Computed values

Sb2Se2Te in R-3m, No. 166, lutetium incorporated on the antimony sublattice, substituted fraction x = 1/14 / r2SCAN+D3(BJ) / cell length a: 4.116 Å / doped-site bond distance d_avg, averaged over the 6 nearest neighbours: 2.919 Å / ΔV_atom/V_atom: 0.473 %